Calculated properties

NiW2O6 in Immm
functional: r²SCAN+U
atomic volume: 12 Å³ per atom

cubic NiCo7 in Fm-3m
functional: r²SCAN
atomic volume: 11 Å³ per atom

triclinic ZrCuSbO5 in P-1
functional: r²SCAN+rVV10
atomic volume: 11 Å³ per atom

Zr2W3B3 in C2/m, no spin
functional: r²SCAN
atomic volume: 13 Å³ per atom